Calculated properties

RPA@r²SCAN predicts that Ti4B3C (space group Cm) (remark: doubtful: the cell and its end members may not have kept one structure) has a mixing enthalpy with respect to Cmcm TiB and Cmcm TiC of 67.78 meV per atom.

rVV10 gives PtSnS2Te2 (space group P3m1) (remark: doubtful: it relaxed to a cell whose proportions differ from the given one's by over 8%; without LO-TO splitting) a highest Γ-point phonon frequency of 257 cm⁻¹.

r²SCAN+SOC predicts that Ti5MoAl2C4 (space group P3m1) has a formation energy from the elements of -0.84 eV atom⁻¹.

HSE predicts that ZrW3O8 (space group P1) (remark: doubtful: it includes the strain energy of another functional's geometry) has a mixing enthalpy with respect to P21/c ZrO2 and P21/c WO2 of 80.58 meV per atom.

rSCAN predicts that TiPdGe (space group P-62m) has a computed E_g of 0.00 eV.

PET-OMat-S (machine-learned potential) predicts that Ba2SrTeS2 (space group Cm) has an atomic volume of 35.1 Å3/atom.

MACE-MPA-0 (machine-learned potential) predicts that NaLiSe (space group R-3m) has an atomic volume of 21.2 Å3/atom.

rev-vdW-DF2 predicts that ZrS2 (space group R-3m) has an atomic volume of 23.1 Å3/atom.

PET-OMat-S (machine-learned potential) gives NbVB2 (space group Pmc21) (remark: without LO-TO splitting) a highest Γ-point phonon frequency of 718 cm⁻¹.

vdW-DF3-opt2 gives germanium diphosphide (GeP2) (space group Pa-3) a N(E) within ~0.4 eV of E_F of 0.274 states/eV per atom.

rMS-RPBEl predicts that TiRhCuGa (space group F-43m) (ε_biax = +1.2% in the (111) plane) has a N(E) within ~0.2 eV of E_F of 0.751 states/eV per atom, an average Fermi velocity of 3.089 10⁵ m/s, a total energy per atom referenced to zero strain of 3.188 meV per atom and an average in-plane normal stress (+ tensile, − compressive) of 3.350 GPa.

r²SCAN predicts that Mg3ZnCl8 (space group C2) (remark: doubtful: it relaxed to a cell whose proportions differ from the given one's by over 8%) has a hole conductivity effective mass (directional harmonic mean) of 2.158 m_0, a Hill-averaged shear modulus G_H of 4.27 GPa, an aggregate Young's modulus Y (VRH) of 10.56 GPa, a highest phonon frequency at q = 0 for the cell used in the calculation of 371.9 cm⁻¹, a Poisson's ratio ν_H in the Hill approximation of 0.237 and a longitudinal wave velocity of the polycrystalline aggregate of 2.442 km/s.

r²SCAN gives W3Rh (space group Pm-3m) a N(E) within ~0.2 eV of E_F of 0.945 states/eV per atom, an average Fermi velocity of 5.913 10⁵ m/s, a free-carrier plasma energy averaged over all directions of 7.940 eV and a ρ_0λ averaged over transport directions of 5.039 10⁻¹⁶ Ω m².

GGA-PBEsol gives Ga4BAs5 (space group R3m) (-0.5% axial strain in the [11-20] direction) a lowest zone-center optical phonon frequency (negative if imaginary) of 45.26 cm⁻¹.

GGA-PBEsol predicts that copper aluminium ditelluride (CuAlTe2) (space group I-42d) (under biaxial strain of +3% in the (100) plane, other dimensions fixed) (remark: without LO-TO splitting) has a highest Γ-point phonon frequency of 294 cm⁻¹.

GGA-PBEsol predicts that SrRu2GeAs (space group I4mm) has a N(E) within ~0.2 eV of E_F of 0.508 states/eV per atom, a Hill-averaged shear modulus G_H of 62.61 GPa, an aggregate Young's modulus Y (VRH) of 154.9 GPa, an elastic constant C11 of 206.1 GPa, an elastic constant C12 of 79.76 GPa and an elastic constant C13 of 58.25 GPa.

PET-OMAD-S (machine-learned potential) gives In4AlP5 (space group I-4m2) (remark: without LO-TO splitting) a highest Γ-point phonon frequency of 407 cm⁻¹.

PET-OMAD-S (machine-learned potential) gives Ga2AlP2As (space group I-4m2) a formation energy from the elements of -0.42 eV atom⁻¹.

HSE predicts that Ca2Cu4SeS3 (space group Cm) has an average bond length from S to its 4 closest atoms of 2.407 angstrom and an average bond length from Se to its 4 closest atoms of 2.505 angstrom.

r²SCAN gives LiFeCl6 (space group P-1) a longitudinal wave velocity of the polycrystalline aggregate of 3.594 km/s, a polycrystalline transverse sound velocity of 1.977 km/s and a Debye characteristic temperature from elastic data of 236.3 K.

PBEsol+DMFT predicts that CuTi2As3 (space group P-4m2) has a largest screened d-shell local moment in the paramagnetic phase of 0.148 μB, a max. d-shell μ_inst of 1.603 μB and a quasiparticle mass renormalization of 1.141.

GGA-PBEsol gives InGa4PAs4 (space group R3m) (under 2 GPa) a computed smallest valence-to-conduction band gap at the same k-point of 0.201 eV.

MS2 gives RbLi2SbBr6 (space group R-3) (-0.8% biaxial strain in the (0001) plane) a total energy per atom referenced to zero strain of 0.527 meV per atom and an average in-plane normal stress (+ tensile, − compressive) of -0.285 GPa.

ωB97X gives NaBeAs (space group P-6m2) a computed smallest valence-to-conduction band gap at the same k-point of 6.178 eV.